Computed values

Compound, Space group, Case, experiment, Functional, Remark, CBM depth below vacuum [eV]
BeSiCS, -, 2D sheet, -, r2SCAN+D3(BJ), doubtful, 4.3
CrTaO4 (chromium tantalate), I4_1md, "(110) slab, 4.6 Å slab", -, DFT-PBEsol, -, 5.0
AgPS3, C2/m, "(110) slab, 17.0 Å slab", -, DFT-PBE, -, 4.3
Hg2SeTe, R3m, "(11-20) surface, 6.9 Å film", -, DFT-PBE, -, 4.5
ferroelectric lithium niobate, R3c, "(11-20) slab, 5.2 Å slab", LiNbO3 (R3c): electron affinity 1.5 eV, DFT (LDA), -, 3.1
ordered Sc0.75In0.25N, C2/m, "(010) slab, 8.1 Å slab", -, optB88-vdW, -, 3.3
Al2AsSb, R3m, "(11-20) surface, 6.2 Å film", -, hybrid DFT (HSE06), -, 4.9
W2MoS6, Cm, "2D sheet, layer count 2", -, DFT (LDA), doubtful, 4.3
zinc-blende CdS, F-43m, "(110) surface, 10.4 Å film", CdS (P63mc): electron affinity 4.5 eV (approximate value), DFT (LDA), -, 4.7
ZrGeO4 (zirconium germanate), -, "(001) thin film, thickness of about 11 Å, with substitution of the outermost O by Se", -, HSE06@PBE, -, 4.0
CdZn2S3, I-4m2, "(100) slab, 7.9 Å slab", -, HSE06@PBE, -, 3.8
ordered Sr0.5Ca0.5O, P-6m2, "(11-20) slab, 3.4 Å slab", -, HSE06+D3(BJ), -, 1.1
Ca2PbF6, P-3m1, "(10-10) slab, 3.5 Å slab", -, PBE0@PBE, -, 2.9
Sn2AsBr, Pmn2_1, "2D sheet, 1 ML", -, rev-vdW-DF2, -, 4.7
GeSiO4, I41md, "(110) surface, 8.6 Å film", -, DFT-PBE, -, 5.4
ordered Sn0.25Si0.25Ge0.5, R3m, "(11-20) slab, H-passivated thin film, t = 6.2 Å", -, DFT-PBEsol, -, 3.4
GaAl3N4, P3m1, "(11-20) surface, 4.7 Å film", -, DFT-PBEsol, -, 3.7
Hg2ZnTe3, Imm2, "(010) surface, 6.9 Å film", -, DFT-PBE, -, 4.1
GeBiSbTe2Se2, -, 2D sheet, -, DFT-PBE, -, 4.7
chalcopyrite MgSnAs2, -, "(110) slab, 4.3 Å slab", -, DFT-PBE, -, 4.2
InN (indium nitride), -, "(11-20) slab, 7.1 Å slab", InN (P63mc): electron affinity 5.8 eV, PW91, -, 4.9
ordered Ga0.5Al0.5N, P3m1, "(11-20) slab, 9.5 Å slab", -, HSE06@PBE, -, 3.2
rhombohedral bismuth selenide, R-3m, "2D sheet, layer count 2", -, DFT (LDA), -, 5.4
Ca2F3Cl, R3m, "(11-20) slab, 7.8 Å slab", -, DFT-PBE, -, 1.5